Calculated properties

| Compound | Case | Functional | Remark | net adsorbate charge (Bader partitioning of the electron density) [e] | Adsorption-induced work function shift Δφ [eV] | top harmonic vibrational frequency of the adsorbed species [1/cm] |
|---|---|---|---|---|---|---|
| MoF5 adsorbed on Mo(110) precovered with 10.7 NH per nm² | 1.12 nm² cell | rev-vdW-DF2 | the layer rearranges into a higher form than its reference, and a lower one may exist; an adsorbed state may be short-lived; it may split as it lands | -1.31 | 1.81 | 563 |